M06 run on rhombohedral C3H12AlN (R3m, rhombohedral), with the lattice vectors of C3H12GaN finished: theoretical min. direct gap = 7.325 eV
DFT (r2SCAN) run on monoclinic TaNb2Mo2W6 (Cm, monoclinic), -3% biaxial strain parallel to (100) finished: d_max from Mo to its first coordination shell = 2.806 Å, strain perpendicular to the (100) plane = 2.722 %
PET-OMat-S (machine-learned potential) run on SrLaPt2P2 (P-3m1), +1% biaxial strain in the (0001) plane finished: energy relative to the unstrained structure = 2.768 meV per atom, mean in-plane normal stress in the tension-positive convention = 1.980 GPa
WC run on cubic MgHf3C (Pm-3m, cubic) finished: E_f = -0.3 eV per atom
DFT (PBEsol) run on Sc2CrCo3 (R-3m) (remark: without LO-TO splitting) finished: highest phonon wavenumber at q = 0 (without LO–TO splitting) = 329 1/cm
HSE06+D3(BJ) run on monoclinic ZrSeTe (C2/m, monoclinic) (remark: doubtful) finished: theoretical band gap Eg = 0.2 eV
DFT (r2SCAN) run on trigonal HfVMo2N4 (P3m1, trigonal), +0.5% biaxial strain parallel to (0001) finished: energy relative to the unstrained structure = 0.840 meV per atom, mean in-plane normal stress in the tension-positive convention = 2.817 GPa
PBEsol+SOC run on tetragonal BiSbTe (P4/nmm, tetragonal) finished: density of states N(E) averaged over approximately EF ± 0.2 eV = 0.435 states/eV per atom
HISS run on C20H16Br2 (P-1) finished: theoretical band gap Eg = 4.5 eV
rVV10 run on monoclinic ZrTaSnTe6 (Cm, monoclinic) finished: density of states N(E) averaged over approximately EF ± 0.2 eV = 0.357 states/eV per atom, GH = 16.37 GPa, VRH Young's modulus = 41.28 GPa, ν (Hill average) = 0.261
DFT (r2SCAN) run on triclinic ReWCr10 (P-1, triclinic), (001)-plane biaxial strain: +3%, cell clamped out of plane (remark: doubtful) finished: energy relative to the unstrained structure = 42.32 meV per atom
MACE-MPA-0 (machine-learned potential) run on trigonal CoCu (P3m1, trigonal) finished: mean atomic volume = 11 Å^3/atom